When rhombohedral SrMgAsCl in R3m is calculated with TASK (remark: doubtful), the hole effective mass (harmonic mean over directions) is 0.555 m_e.

We ran GGA-PBEsol on orthorhombic HfSn3Zr4N2 in Fmmm and found that its Debye temperature (elastic) is 318.0 K.

When AgLa2Y in I-4m2 (on the lattice of MgLa2Y) is calculated with HSE (remark: without LO-TO splitting), the highest optical phonon frequency at Γ is 109 cm^-1.

When rhombohedral FrBiBr6 in R-3 is calculated with WC, the calculated energy gap is 0.2 eV.

We ran vdW-DF3-opt2 on NaAgIn2S4 in I-4 and found that its hole effective mass (harmonic mean over directions) is 0.477 m_e.

We ran vdW-DF-cx on rhombohedral ScAs3Te6 in R3m (remark: doubtful) and found that its electron band mass is 0.11 m_e.

When tetragonal Ti3Zn2Ga in P4/mmm (-1.5% biaxial strain in the (001) plane) is calculated with AM05, the N(E) within ~0.2 eV of EF is 0.954 states/eV per atom, the E(ε) − E(0) is 3.098 meV/atom and the average in-plane normal stress (+ tensile, − compressive) is -2.245 GPa.

We ran GGA-PBEsol on Ag2GeSeTe2 in Cmc21 and found that its formation enthalpy is 0.0 eV atom⁻¹.

When HfZrS2Te2 in P-3m1 is calculated with LDA, the C33 is 63.42 GPa, the C44 is 19.05 GPa and the VRH Poisson's ratio is 0.212.

We ran GGA-PBEsol on trigonal YInGa2N4 in P3m1 and found that its C13 is 94.92 GPa, its C33 is 263.3 GPa, its C44 is 17.46 GPa, its VRH Poisson's ratio is 0.372, its longitudinal wave velocity of the polycrystalline aggregate is 5.730 km/s and its polycrystalline shear wave velocity is 2.584 km/s.

We ran PET-OMAD-S (machine-learned potential) on orthorhombic ordered In0.6Ga0.4As in Imm2 and found that its polycrystalline shear wave velocity is 2.262 km/s and its Debye temperature (elastic) is 253.6 K.

We ran GGA-PBEsol on orthorhombic ordered Ga0.5Al0.5N in Pmmn (remark: without LO-TO splitting) and found that its highest optical phonon frequency at Γ is 675 cm^-1.